- rhombohedral BiFe2ScO6 (R3): r2SCAN+U incompressibility 160 GPa
- cubic Sr4MgNb3O12 (Im-3m): DFT (r2SCAN) incompressibility 163 GPa
- tetragonal ordered ZrSiSe0.5S0.5 (P4mm): DFT (r2SCAN) incompressibility 111 GPa
- monoclinic TaW8Mo3 (C2/m): DFT (r2SCAN) incompressibility 298 GPa